{"formula": "SiH4* dissociation to SiH3* and H* on the Co/Si-terminated CoSi(100) surface at a preadsorbed CH2CHCH2 coverage of 3.4 nm⁻²", "case": "slab area 1.17 × 10⁻¹⁴ cm² per cell", "xc": "optB88-vdW//rev-vdW-DF2", "remark": "not checked against measurements; the layer rearranges into a higher form than its reference, and a lower one may exist; it may split as it lands", "reaction energy E_rxn, non-interacting separate adsorbates [eV]": -0.08}
{"formula": "CH3C(CH2)NC(CH2)NCH(CH2)CH2* dissociation to CH2CH(CH2)NC(CH2)NC(CH2)CH2* and H* on NiSi(010) with mixed Ni/Si termination (indexed with b < a < c)", "xc": "RPBE//rev-vdW-DF2", "remark": "not checked against measurements; may include a sideways shift of the top layer, which this method favours", "reaction energy E_rxn, non-interacting separate adsorbates [eV]": 0.05}
{"formula": "reaction [CH3][N]1[SiH]2[N]([CH3])[C]12[CH3]* → cyclo[C(CH3)N(CH3)SiHN(CH3)]* on Co(0001)", "xc": "rev-vdW-DF2", "remark": "not checked against measurements", "reaction energy E_rxn, non-interacting separate adsorbates [eV]": 0.26}
{"formula": "CH3O* → HCHO* + H* on Al/Cu-terminated η2-CuAl(001) (axes b < c < a)", "xc": "r2SCAN+rVV10//rev-vdW-DF2", "remark": "not checked against measurements", "reaction energy E_rxn, non-interacting separate adsorbates [eV]": 0.46}
{"formula": "the reaction CH3CH2I* → C2H5* + I* on Mo(110) precovered with 4.5 N(CH3)2 per nm²", "case": "1.12 nm² cell", "xc": "rev-vdW-DF2", "remark": "not checked against measurements; the program warned about an electronic state; the layer rearranges into a higher form than its reference, and a lower one may exist", "reaction energy E_rxn, non-interacting separate adsorbates [eV]": -1.63}
{"formula": "H loss from cyclo[C(CHCH)CH(O)CHCHCH]* to the surface, giving cyclo[C(CHC)CH(O)CHCHCH]* + H*, on Rh(100)", "xc": "RPBE//rev-vdW-DF2", "remark": "not checked against measurements", "reaction energy E_rxn, non-interacting separate adsorbates [eV]": 0.03}
{"formula": "surface reaction SiIOCH3* → CH3O* + SiI* on the Si termination of HfSi(210) indexed with b < c < a", "xc": "RPBE//rev-vdW-DF2", "remark": "not checked against measurements", "reaction energy E_rxn, non-interacting separate adsorbates [eV]": -0.21}
{"formula": "Si(110) surface with its remaining dangling bonds terminated by H", "case": "reaction F* + H* → HF(g) (recombinative desorption) at two top atoms that face each other across a trough (Si-F and Si-H), slab model with a 1.25 nm² lateral cell", "xc": "HSE06-D3(BJ)//r2SCAN+rVV10 with a CCSD(T) cluster correction", "remark": "not checked against measurements", "E_rxn, adsorbed final state, no desorption [eV]": 3.42}